First-principles data

When the ligand transfer F* + SiCl2(CH3)2 → Cl* + SiFCl(CH3)2, which hands Cl to a top Zr atom (originally bonded to 6 F) on non-crystalline ZrF4 (cell area 1.39 nm²) is calculated with r2SCAN+rVV10 (remark: one site of one small amorphous model), the bond length of the newly formed Cl–Zr bond in the product state is 2.32 Å.